At the r2SCAN+SOC level, a (100) slab of monoclinic BaIrCu (C2/m, no. 12) (t_film = 15.9 Å) (remark: doubtful: it includes the strain energy of another functional's geometry) shows a surface energy of 0.6 J/m2.